{"compound": "Ag2BaSSiTe3", "space_group": "Cm", "system": "B dopant on a Si site (B_Si), 1/4 substitution", "method": "PET-OMat-S (machine-learned potential)", "substitutional energy [eV]": 1.03}